DFT results

r²SCAN+rVV10 predicts that a free-standing (110) film of 6 cation layers cut from non-polar orthorhombic (Pbcn) ZrO2 (indexed on a 5.0 × 5.6 × 5.2 Å cell, bare, held to its symmetry) (remark: not checked against measurements; the Pbcn crystal isn't quite a minimum; keeps its phase only while its symmetry is held) has a surface stress component parallel to the 5.18 Å lattice vector (positive = tensile) of -3.28 N/m, a surface stress ⊥ 5.18 Å cell edge (+ tensile, − compressive) of -0.38 N/m and an absolute shear surface stress along the 5.18 Å lattice vector of 0.01 N/m.